* Sc2B3N5 (Imm2): r²SCAN mass per unit volume 3.875 g/cc, nearest-neighbor distance averaged over all atoms 1.687 Å, a 2.818 Å, b 16.78 Å, c-axis lattice parameter 3.486 Å, mean bond length between the B site and its 4 nearest neighbours 1.624 Å
* AgSbS2 (Pnma): r2SCAN+D3(BJ) mass per unit volume 5.262 g/cc, nearest-neighbor distance averaged over all atoms 2.469 Å, a 6.195 Å, b 3.854 Å, c-axis lattice parameter 15.53 Å, mean bond length between the Ag site and its 4 nearest neighbours 2.552 Å [expt.: AgSbS2 (miargyrite, C2/c): density = 5.25 g/cm³ (specific gravity of mineral)]
* ordered Mg0.5Zn0.5Se0.75Te0.25 (R3m): r²SCAN mass per unit volume 4.347 g/cc, nearest-neighbor distance averaged over all atoms 2.534 Å, a 4.190 Å, c-axis lattice parameter 40.99 Å, mean bond length between the Mg site and its 4 nearest neighbours 2.569 Å
* RhCuAl2 (P4/mmm): GGA-PBEsol mass per unit volume 7.012 g/cc, nearest-neighbor distance averaged over all atoms 2.568 Å, a 2.963 Å, c-axis lattice parameter 5.946 Å, mean bond length between the Rh site and its 12 nearest neighbours 2.701 Å
* CuSnTe2 (R-3m): r²SCAN mass per unit volume 7.163 g/cc, nearest-neighbor distance averaged over all atoms 2.881 Å, a 4.161 Å, c-axis lattice parameter 20.29 Å, mean bond length between the Cu site and its 6 nearest neighbours 2.820 Å
* Zr2InB2 (Cmmm): r²SCAN mass per unit volume 6.899 g/cc, nearest-neighbor distance averaged over all atoms 2.286 Å, a 3.139 Å, b 14.35 Å, c-axis lattice parameter 3.408 Å, mean bond length between the Zr site and its 6 nearest neighbours 2.512 Å
* RbO2Cl (Cmcm): r²SCAN mass per unit volume 3.168 g/cc, nearest-neighbor distance averaged over all atoms 1.918 Å, a 6.344 Å, b 6.465 Å, c-axis lattice parameter 7.817 Å, mean bond length between the Rb site and its 8 nearest neighbours 3.043 Å
* Sr2PbS3 (P-3m1): r²SCAN mass per unit volume 4.832 g/cc, nearest-neighbor distance averaged over all atoms 3.010 Å, a 4.263 Å, c-axis lattice parameter 10.45 Å, mean bond length between the Sr site and its 6 nearest neighbours 3.012 Å
* ordered In0.5Ga0.5S0.25Te0.75 (Pm): r2SCAN+D3(BJ) mass per unit volume 5.259 g/cc, nearest-neighbor distance averaged over all atoms 2.577 Å, a 7.063 Å, b 4.057 Å, c-axis lattice parameter 8.932 Å, lattice angle β of the conventional cell 104.7 deg
* GaAl3BSb5 (R3m): r²SCAN mass per unit volume 4.714 g/cc, nearest-neighbor distance averaged over all atoms 2.549 Å, a 4.242 Å, c-axis lattice parameter 52.24 Å, avg. 1NN shell distance (Sb site) 2.601 Å
* Na2TeO4 (I4/mmm): HSE mass per unit volume 4.378 g/cc, nearest-neighbor distance averaged over all atoms 1.987 Å, a 3.864 Å, c-axis lattice parameter 12.07 Å, mean bond length between the Na site and its 9 nearest neighbours 2.682 Å [expt.: Na2TeO4 (orthorhombic, Pbcn): density = 4.28 g/cm³ (measured density)]
* La2NiPtSi2 (Pc): r²SCAN mass per unit volume 7.623 g/cc, nearest-neighbor distance averaged over all atoms 2.612 Å, a 5.986 Å, b 5.993 Å, c-axis lattice parameter 7.739 Å, lattice angle β of the conventional cell 112.7 deg